First-principles data

With r²SCAN+rVV10, we obtain for a lone Sc atom on a free-standing graphene sheet with a 555777-type double vacancy (at the highest point of the minimum-energy path through the sheet) (remark: the spin state depends on the k-mesh) a Hirshfeld moment of Sc of 0.01 μB and a net spin moment of 0.03 μB.